Calculated properties

Within r²SCAN, P on the Mo site at the (114)[1-10] symmetric tilt grain boundary in C11b MoSi₂ (X_Mo substitutional at the GB, distance to GB plane 1.1 Å, one X atom per 0.81 nm²) (remark: not checked against measurements; the solute relaxes over 1 Å off that site) is found to have a bulk-to-segregation-site energy difference for the solute, substitutional in bulk MoSi₂ as reference (negative = exothermic segregation) of -1.74 eV.